Simulation summary

Zr3Cu2Zn4 (Cccm, No. 66) by r2SCAN => formation energy from the elements -0.26 eV per atom
HfGa3 (I4/mmm, No. 139) by r2SCAN => formation energy from the elements -0.41 eV per atom